RbAuCl2 [I4/mcm, no. 140] by r²SCAN+rVV10 => heat of formation -1.32 eV/atom